formula  symmetry  case  method  remark  result
GdScO3  Pnma  (001) surface, 5.4 Å film  DFT (r2SCAN)  -  largest spin moment on one atom 6.868 μB
Ni4InSb  P-6m2  (11-20) surface, 8.6 Å film  DFT (LDA)  -  density of states within about 0.2 eV of the Fermi level 0.810 states/eV per atom
In2AlNSb2  P3m1  V_{In}[0] center (4-fold site), 24-atom simulation cell, with respect to the elemental phases  DFT (PBEsol)  -  formation energy 0.4 eV
stannite Cu2ZnGeS4  I-42m  -  DFT (PBEsol)  -  hole mass (harmonic mean over directions) 0.247 m_e
Ga3AsSb2  P3m1  Sn_{Ga} center (next to 1 As and 3 Sb), 1 of 12 replaced  DFT (PBE)  -  substitution energy 0.8 eV
A15 Nb3Ga  Pm-3n  Zr substituting for Nb, 1 in 24  DFT (PBE)  -  lattice constant a 5.190 Å; mean distance from the doped site to its 14 nearest neighbours 3.051 Å; change in volume per atom 0.832 %
(11-20)-oriented Ca3S2Se surface  P-6m2  t_film = 8.0 Å  DFT (r2SCAN)  -  mean distance to the nearest neighbour 2.730 Å; distance between the film's outermost nuclei 6.415 Å; shortest distance between two atoms 2.677 Å
cubic nickel chromite  -  O_{i}[0] center, 28-atom simulation cell, with respect to the elemental phases  DFT (r2SCAN)  doubtful: the cells may differ in a second way, such as a distortion that only some of them made, so their differences needn't come from the stated change  formation energy -0.1 eV